Computed values

bare W(110) versus amorphous SiO2 with 4.1 OH per nm², initial uptake of HfCl4 after the inhibitor pentanenitrile (100 Pa; a layer with a one-molecule gap in each cell wherever it stays), precursor at 10 Pa by transition-state theory on optB88-vdW//r²SCAN+rVV10 (no better than guessing on published processes) (remark: r2SCAN+rVV10 missed its lab check on sticking probabilities; first steps on ideal surfaces, not a film's selectivity; one patch of a glass that a learned potential made; the slab has a lower form; this approach missed its lab check on selectivity; uptake on W(110) may be too high) → log10 of the uptake selectivity for W(110) over SiO2 (ratio of rates) at 150 °C 0.0, log10 of the uptake selectivity for W(110) over SiO2 (ratio of rates) at 250 °C 0.0
Al2O3/GaN(0001) interface, O atom (bonded to 3 Al at 1.81 to 1.94 Å; 2.1 Å from the defect's centre; 4.7 Å into the amorphous Al2O3 from the interface at the Ga face (0001) of GaN) at an O vacancy (charge 0; 4.8 Å into the amorphous Al2O3 from the interface at the Ga face (0001) of GaN) in a stack by r²SCAN ΔSCF on HSE06 geometries (remark: atoms' shifts narrowly missed their lab check; one small model of the interface; the glass has partly ordered) → O 1s BE shift (reference: mean peak position inside the amorphous Al2O3, defect absent) 0.03 eV